Computed values

Compound  Symmetry  System  Functional  Result
monoclinic GaRh3O6  Pc, No. 7  temperature: 300  Boltzmann equation in r²SCAN  directionally averaged lattice thermal conductivity κ_L at room temperature from the r2SCAN phonon BTE 27.12 W/(m·K); lowest principal lattice thermal conductivity at room temperature from the phonon Boltzmann equation with r2SCAN force constants 24.64 W/(m·K); highest-to-lowest directional ratio of lattice thermal conductivity κ_l at room temperature obtained by solving the BTE with r2SCAN force constants 1.19; mean relative phonon linewidth at room temperature (BTE, r2SCAN) 0.75 %; r2SCAN BTE coherent share of κ_lat at room temperature 1.11 %
trigonal Li3Ag2F4  P-3m1, No. 164  -  r2SCAN meta-GGA  formation energy -2.39 eV/atom
monoclinic Sr4La5C18  C2/c, No. 15  -  r2SCAN meta-GGA  total magnetic moment per atom 0.00 Bohr magnetons per atom
triclinic TlNbI3Br2Cl  P1, No. 1  -  r²SCAN+rVV10  shear modulus μ 5 GPa; Young's modulus (Y) 13 GPa
cubic CsScP2Se6  P213, No. 198  -  r²SCAN+rVV10  shear modulus μ 9 GPa; Young's modulus (Y) 25 GPa
rhombohedral LaScTe2  R-3m, No. 166  -  r2SCAN meta-GGA  volume per atom 29.6 Å^3/atom
tetragonal MgSiXe4F14  I4, No. 79  -  r²SCAN+rVV10  computed band gap 3.15 eV
tetragonal La2AsTe  P4/mmm, No. 123  spin-orbit: if heavy  the bands' velocities (r²SCAN, with PBEsol's spin-orbit correction)  intraband plasma energy at the r2SCAN level 3.97 eV
La7Te8  P4332  -  r²SCAN+rVV10  computed band gap 0.00 eV
monoclinic Sc4Zr2SiS5(1 3 1)  C2/m, No. 12  -  r2SCAN meta-GGA  surface formation energy 0.74 J/m2
tetragonal ThMgAsN  P4/nmm, No. 129  temperature: 300  HSE06 hybrid DFT  lattice part of the thermal conductivity parallel to c at room temperature (Boltzmann transport theory, HSE06 hybrid DFT) 2.62 W/(m·K)
orthorhombic LiGa6Si  Imma, No. 74  -  AMSET without the carriers' screening of phonons (r²SCAN's bands fitted to HSE06's, with spin-orbit coupling)  ratio of POP to total scattering rate for holes in the pristine crystal at T = 900 K 91 %; ratio of the maximum p-type power factor along the best axis to the worst-axis power factor at the same carrier concentration (AMSET, 900 K) 1.9; p-type PF_max (AMSET, best axis, 900 K) 64.9 μW/(cm K²); electrical conductivity σ computed with AMSET for 10¹⁹ cm⁻³ hole doping at 900 K 84 S/cm; hole drift mobility μ computed using AMSET at a carrier density of 10¹⁹ cm⁻³ and 900 K 52 cm² V⁻¹ s⁻¹